Simulation summary

r2SCAN+rVV10 gives the reaction N-H* + SiH3(NiPr2) → N-SiH3* + HNiPr2 (first ligand exchange) on GaN(10-10) with every surface Ga capped by one NH2 and every surface N by one H (in-plane supercell area of 0.99 nm²) (remark: not checked against measurements) a pre-reaction adsorption energy (negative = energetically favorable) of -0.63 eV, an energy of the separated products relative to the separated reactants of -0.19 eV, a reaction energy from separated reactants to separated products at the most favorable site found of -0.36 eV, an energy of reaction with all products still adsorbed, relative to the isolated reactants of -0.47 eV and an E_des of the gas-phase product of 0.28 eV.
ωB97M-V//r2SCAN+rVV10 gives the ligand transfer F* + Ga(CH3)3 → CH3* + GaF(CH3)2, which hands CH3 to a top Zr atom (originally bonded to 5 F and 3 O) on fluorinated monoclinic ZrO2(-111), with 18.0 F per nm² (1.33 nm² cell) (remark: not checked against measurements; the starting site has a lower form; the surface is metastable, as it has a lower form) an adsorption energy of the reactant in the initial state, negative when bound of -0.58 eV, a net reaction energy including product desorption, relative to the separated reactants of 0.96 eV, an energy of the adsorbed products relative to the separated reactants, before desorption of -0.47 eV and a desorption energy of the volatile product of 1.43 eV.
HSE06-D3(BJ)//r2SCAN+rVV10 with a CCSD(T) cluster correction predicts that the etch step (*O)2Si(OH)2 + H2O(g) → (*O)Si(OH)3 + *OH (H2O breaking the Si-O back bond, with a neighbouring group of the surface as the proton's relay; once the site has reacted with 1 H2O) on hydroxylated α-cristobalite SiO2(101) (4.9 OH/nm², single silanols) (simulation cell of 1.63 nm²) (remark: not checked against measurements) has an energy of adsorption before reaction (negative = favourable) of -0.68 eV and a ΔE_rxn from isolated reactants to product of -0.04 eV.
HSE06-D3(BJ)//r2SCAN+rVV10 gives the reaction OH* + tBuOH → OtBu* + H2O (surface group's replacement) on hydroxylated bixbyite In2O3(111) (3.4 bridging OH nm⁻²) (A = 1.78 nm² per surface cell) (remark: not checked against measurements) a ΔE_ads before reaction (negative if bound) of -1.34 eV.